Compound, Symmetry, Case, Theory, Result, measured
In2AlSb3(100) surface, No. 119, 9.1 Å slab, DFT (PBEsol), electron affinity (EA) 4.0 eV, -
B2 RuSi, -, -, DFT (PBE), E_form -0.6 eV/atom, "RuSi (phase not stated): formation enthalpy -84.5 kJ/mol, or -0.438 eV/atom (298 K)"